Calculated properties

AM05 run on PtNi2Cu3Al6 [P4mm], Ag_Ni (site 1 of 2), substituted fraction x = 1/8 finished: D(E) averaged from about 0.4 eV below to about 0.4 eV above EF = 0.246 states/eV per atom